formula, space group, method, result
AuMnNiPd, "I4̄m2, No. 119", r²SCAN, ρ × λ (worst axis) 13.4 ×10⁻¹⁶ Ω m²
KNaO₄S, "P3̄m1, No. 164", r²SCAN, basal-plane hole effective mass 6.4 m₀; hole eff. mass (c direction) 6.5 m₀
Sr2Sb2S5, Ima2, r2SCAN+rVV10 shifted to the HSE06 gap, a-axis refractive index at 589 nm 3.44; refractive index at 589 nm for light polarized along b 3.16; index of refraction for c-polarized light (589 nm) 3.64
Na₃NpS₆V₂, "C2/m, No. 12", r²SCAN, electron DOS mass mde 11 m₀; conduction band effective density of states Nc at 300 K 8.9e+20 cm^-3; CB1–CB2 separation within the CBM spin channel 0.00 eV; separation between Ec↑ and Ec↓ 1.09 eV; hole effective mass 3.8 m₀; density of states effective mass of holes 2.9 m₀
Cu₃STe₂, "Cmcm, No. 63", r²SCAN, ρ × λ (worst axis) 89.9 ×10⁻¹⁶ Ω m²
CuRu₅Si₄, "P4/mmm, No. 123", r²SCAN, D(EF) 0.58 per eV per atom
AgAlO₄Si, "R3c, No. 161", r2SCAN shifted to the HSE06 gap, static refractive index n(0) 1.50; electronic contribution to the dielectric constant 2.26; refractive index at 589 nm 1.52; Δn(λ → ∞) 0.013; 589 nm birefringence 0.015; Abbe number Vd 54
Au₂Y₃Zn, "P4/mmm, No. 123", r²SCAN, optical reflectivity R at 450 nm 39 %; optical reflectivity R at 550 nm 46 %; optical reflectivity R at 633 nm 48 %; optical reflectivity R at 650 nm 49 %